First-principles data

Calculations on Co2Si3 (space group P63/mmc) with r2SCAN yield a formation energy of -0.3 eV/atom.
With r2SCAN+U, we obtain for Ba3Fe2O5 (space group Immm) a formation energy of -2.4 eV/atom.
Calculations on hexagonal Sc3Ni2In3 (space group No. 189) with r2SCAN yield a formation energy of -0.5 eV/atom.
With r2SCAN, we obtain for rhombohedral Tm4BS3 (space group No. 166) a formation energy of -1.8 eV/atom.